First-principles data

According to HSE06 hybrid DFT, a neutral O interstitial in Tl2InBiBr6 in R3 (30-atom cell) has a calculated maximum gap around the Fermi energy of 1.909 eV and a calculated E_LUMO − E_HOMO of 1.909 eV.
According to DFT (PBEsol), In_Tl in PdTl2F6 in P-3m1, #164 (1 in 6) (remark: doubtful: two programs disagree under PBEsol) has a calculated maximum gap around the Fermi energy of 1.045 eV and a calculated E_LUMO − E_HOMO of 1.045 eV.
According to HSE06 hybrid DFT, neutral Hg_i in MgCd2Hg2Te5 in Cm, #8 (30-atom cell) has a calculated maximum gap around the Fermi energy of 1.010 eV and a calculated E_LUMO − E_HOMO of 1.010 eV.
According to DD-r2SCANH, P substituting for S in ZnGa2S4 in P-42m (1 in 16) has a calculated maximum gap around the Fermi energy of 2.426 eV, a calculated E_LUMO − E_HOMO of 2.426 eV, a net μ_spin per cell of 1 μ_B and a largest on-site spin moment of 0.489 μ_B.
At the PBE0 level, Sb_Ni in hexagonal perovskite BaNiO3 (1 in 12) (remark: doubtful: the run may have ended in a false, metastable or unconverged electronic or spin state) shows a calculated maximum gap around the Fermi energy of 2.524 eV and a calculated E_LUMO − E_HOMO of 0.000 eV.
According to SCAN+rVV10, Cd4SSe3 in Amm2, #38 has a calculated maximum gap around the Fermi energy of 0.939 eV and a calculated E_LUMO − E_HOMO of 0.939 eV.
At the DFT (PBEsol) level, neutral v_K in CsKNa2Te2 in P4mm, #99 (24-atom cell) (remark: doubtful: the moment doesn't fit the electron count, so bands are partly filled on this k-mesh) shows a calculated maximum gap around the Fermi energy of 2.029 eV and a calculated E_LUMO − E_HOMO of 0.000 eV.
At the vdW-DF level, InAl3As2Sb2 in Cm, #8 shows a calculated maximum gap around the Fermi energy of 0.751 eV and a calculated E_LUMO − E_HOMO of 0.751 eV.
According to DFT (PBEsol), N substituting for O (site 3 of 3) in LaLuSc2O6 in Imm2 (1 in 18) has a calculated maximum gap around the Fermi energy of 2.772 eV and a calculated E_LUMO − E_HOMO of 0.242 eV.
At the HSE06+D3(BJ) level, Sr substituting for Na in Na2H6PtO6 in P-3 (25% Sr) shows a calculated maximum gap around the Fermi energy of 2.994 eV, a calculated E_LUMO − E_HOMO of 0.000 eV, a net μ_spin per cell of 1 μ_B and a largest on-site spin moment of 0.655 μ_B.
According to DFT-LDA, Pb substituting for Nb in InNbO4 in P2/c (1 in 4) has a calculated maximum gap around the Fermi energy of 2.414 eV and a calculated E_LUMO − E_HOMO of 0.000 eV.
According to r2SCAN50, Ge substituting for Nb in Sr2InNbO6 in P21/c (1 in 4) has a calculated maximum gap around the Fermi energy of 4.886 eV, a calculated E_LUMO − E_HOMO of 2.968 eV, a net μ_spin per cell of 1 μ_B and a largest on-site spin moment of 0.280 μ_B.